C15 LaNi2 [Fd-3m] by r²SCAN -> net magnetic moment μ 0.00 μ_B/atom
Ni<sub>5</sub>Si [Cmmm] by r²SCAN -> bulk modulus B<sub>0</sub> 228 GPa
Ba3Hf2O7 [I4/mmm] by r2SCAN+rVV10 -> modulus of rigidity (G) 76 GPa, elastic modulus (E) 193 GPa
inverse trirutile WCr<sub>2</sub>O<sub>6</sub> [P4<sub>2</sub>/mnm], start: r²SCAN by spin-polarised G₀W₀@r2SCAN (with PBEsol+U's spin-orbit coupling added) -> G0W0 quasiparticle band gap including spin-orbit coupling (r2SCAN starting point) 1.99 eV, CBM spin splitting (G0W0+SOC, r²SCAN starting point) 0.00 eV, E(lowest empty d) − E<sub>CBM</sub> (G₀W₀/r²SCAN + SOC) 0.00 eV
In5Si [Cmmm], (100) surface by r²SCAN -> E<sub>surf</sub> 0.38 J/m²
NiLaSb<sub>2</sub> [P4/nmm] by HSE06 -> calculated band gap 0.00 eV
CoVSi [Pnma] by r²SCAN -> E<sub>f</sub> -0.55 eV/atom
Cd<sub>3</sub>TeSe<sub>2</sub> [Imm2] by r²SCAN -> E<sub>f</sub> -0.69 eV/atom